DFT results

| Formula | Symmetry | Method | Average Bader volume per Na atom [Å3] | Average Bader volume per Li atom [Å3] | Average Bader volume per Ge atom [Å3] | Average Bader volume per Cl atom [Å3] |
|---|---|---|---|---|---|---|
| rhombohedral ordered Na₀.₅Li₀.₅GeCl₃ | No. 146 | r2SCAN+rVV10 | 8.8 | 3.8 | 20.8 | 33.0 |